| compound | space group | system | method | D(E) averaged from about 0.4 eV below to about 0.4 eV above EF [states/eV per atom] |
|---|---|---|---|---|
| tetragonal Sr4Zn8SnGeSi6 | I-42m, no. 121 | at 2.5 GPa | r²SCAN | 0.163 |
| trigonal BaPtTeS6 | P-31m, no. 162 | - | WC | 0.663 |